Computed values

r2SCAN+rVV10 predicts that KSnSb in P6<sub>3</sub>mc, #186 has a Fröhlich cooling rate of a hot hole of 0.155 eV/ps, a hot-hole Fröhlich scattering time for phonon emission of 50.0 fs, a hot-hole effective mass of 0.421 m₀ and an inverse effective permittivity 1/ε(∞) − 1/ε(0) for cooling by polar phonon emission of 0.0192.